Computed values

1. MgCd2ZnO4 (Cm), -2.25% uniaxial strain along [100], other dimensions held: PBEsol avg. NN distance r_NN 2.003 angstrom, distance from magnesium to the closest atom in its first coordination shell 1.931 angstrom, distance from magnesium to the furthest atom in its first coordination sphere 2.027 angstrom
2. ZrTi6N7 (R-3m), +1.5% uniaxial strain along [1-100], other dimensions held: PBE avg. NN distance r_NN 2.145 angstrom, distance from zirconium to the closest atom in its first coordination shell 2.258 angstrom, distance from zirconium to the furthest atom in its first coordination sphere 2.268 angstrom
3. Na₂VNO₆ (R32), lattice fixed to that of Na₂NbNO₆: PBEsol avg. NN distance r_NN 1.634 angstrom, average of the 3 shortest interatomic distances from the V site 1.656 angstrom
4. fluorite-type cobalt disilicide, (001) plane strained biaxially by +1.6%, remaining dimensions unchanged: PBEsol avg. NN distance r_NN 2.325 angstrom, distance from cobalt to the closest atom in its first coordination shell 2.325 angstrom, distance from cobalt to the furthest atom in its first coordination sphere 2.325 angstrom
5. ordered SnS₀.₅Se₀.₅ (C2/m), lattice fixed to that of Ge₂SSe: PBEsol avg. NN distance r_NN 2.697 angstrom, average of the 6 shortest interatomic distances from the Sn site 2.726 angstrom
6. ordered Hf₀.₈Zr₀.₂N (Immm), (001) plane strained biaxially by +1.5%, remaining dimensions unchanged: r²SCAN avg. NN distance r_NN 2.262 angstrom, distance from hafnium to the closest atom in its first coordination shell 2.236 angstrom, distance from hafnium to the furthest atom in its first coordination sphere 2.299 angstrom
7. Ni₆AlGe (P4/mmm), +1.2% shear deformation between [001] and [110]: PBE avg. NN distance r_NN 2.515 angstrom, distance from germanium to the closest atom in its first coordination shell 2.515 angstrom, distance from germanium to the furthest atom in its first coordination sphere 2.539 angstrom
8. MgGeZnO₃ (P3m1), lattice fixed to that of MgCdZnO₃: PBEsol avg. NN distance r_NN 1.995 angstrom, average of the 4 shortest interatomic distances from the Ge site 2.267 angstrom
9. barium orthoplumbate (Pbam): PBEsol avg. NN distance r_NN 2.331 angstrom, lattice parameter a 6.475 angstrom, cell length b 10.58 angstrom, lattice constant c 3.586 angstrom, average of the 7 shortest interatomic distances from the Ba site 2.723 angstrom
10. PbGeSiN₄ (I2₁2₁2₁), lattice fixed to that of SnGeSiN₄: PBEsol avg. NN distance r_NN 1.803 angstrom, average of the 4 shortest interatomic distances from the Pb site 2.111 angstrom
11. InSbSeTe₂, two-dimensional (2D) nanosheet, lattice fixed to that of BiSbSeTe₂: PBE avg. NN distance r_NN 2.960 angstrom, thickness t measured between outermost atomic centres 6.741 angstrom, average of the 6 shortest interatomic distances from the In site 2.964 angstrom
12. RbAgS (P4/nmm), lattice fixed to that of RbNaS: PBEsol avg. NN distance r_NN 2.942 angstrom, average of the 4 shortest interatomic distances from the Ag site 2.711 angstrom
13. TaSnS₃Se (P3m1), lattice fixed to that of VSnS₃Se: PBE+D3(BJ) avg. NN distance r_NN 2.535 angstrom, average of the 6 shortest interatomic distances from the Ta site 2.498 angstrom
14. Ti₄C₃N (Pm3̄m), lattice fixed to that of Hf₄C₃N: PBE avg. NN distance r_NN 2.310 angstrom, average of the 6 shortest interatomic distances from the Ti site 2.310 angstrom
15. ZrWMo₂N₄ (P3̄m1), (112̄0) plane strained biaxially by -1.5%, remaining dimensions unchanged: PBE avg. NN distance r_NN 2.165 angstrom, distance from nitrogen to the closest atom in its first coordination shell 2.140 angstrom, distance from nitrogen to the furthest atom in its first coordination sphere 2.278 angstrom
16. V2W2CN3 (Pmm2), +2% biaxial strain in the (001) plane, other dimensions held: PBEsol avg. NN distance r_NN 2.129 angstrom, distance from tungsten to the closest atom in its first coordination shell 2.110 angstrom, distance from tungsten to the furthest atom in its first coordination sphere 2.181 angstrom
17. Ta₅NbN₃ (Cm), (001) plane strained biaxially by +2%, remaining dimensions unchanged: r²SCAN avg. NN distance r_NN 2.176 angstrom, distance from tantalum to the closest atom in its first coordination shell 2.166 angstrom, distance from tantalum to the furthest atom in its first coordination sphere 2.196 angstrom
18. Rb₂Pd₃Te₄ (Fddd), lattice fixed to that of Rb₂Pd₃Se₄: PBE avg. NN distance r_NN 2.867 angstrom, average of the 3 shortest interatomic distances from the Te site 2.633 angstrom
19. Fe₄CoPt₂Ni (Cm), (001) plane strained biaxially by -2.25%, remaining dimensions unchanged: PBEsol avg. NN distance r_NN 2.460 angstrom, distance from cobalt to the closest atom in its first coordination shell 2.406 angstrom, distance from cobalt to the furthest atom in its first coordination sphere 2.587 angstrom
20. Hf₂S₂SeTe (Cm), +0.75% shear deformation between [010] and [100]: r²SCAN+D3(BJ) (remark: doubtful: the cell may not be fully relaxed) avg. NN distance r_NN 2.610 angstrom, distance from tellurium to the closest atom in its first coordination shell 2.839 angstrom, distance from tellurium to the furthest atom in its first coordination sphere 2.861 angstrom
21. TiRuNiIr (P4mm), lattice fixed to that of TiRuNiAl: PBEsol avg. NN distance r_NN 2.522 angstrom, average of the 14 shortest interatomic distances from the Ir site 2.772 angstrom
22. CuPt-ordered In₀.₅Ga₀.₅As, (0001) plane strained biaxially by +3.6%, remaining dimensions unchanged: PBEsol avg. NN distance r_NN 2.557 angstrom, distance from indium to the closest atom in its first coordination shell 2.650 angstrom, distance from indium to the furthest atom in its first coordination sphere 2.667 angstrom
23. YGaO₃ (R32), lattice fixed to that of YAlO₃: PBE avg. NN distance r_NN 2.043 angstrom, average of the 6 shortest interatomic distances from the Ga site 2.031 angstrom
24. stannous iodide, two-dimensional (2D) nanosheet: PBE avg. NN distance r_NN 3.221 angstrom, thickness t measured between outermost atomic centres 3.692 angstrom, lattice parameter a 4.573 angstrom, average of the 6 shortest interatomic distances from the Sn site 3.221 angstrom